According to MS0, β-Ge3N4 (P63/m) has an effective mass of electrons of 0.24 m0.
According to r²SCAN, C4H4N8O2 (P21/c) (+1.2% uniaxial strain along [001]) (remark: doubtful) has an effective mass of electrons of 5.79 m0.
According to GGA-PBEsol, Al2TiO5 (Pnnm) (under an applied pressure of 10 GPa) has an effective mass of electrons of 1.92 m0.
According to mBJ, CaMg5As4 (P-3m1) (+2% biaxial strain in the (0001) plane) has an effective mass of electrons of 0.43 m0.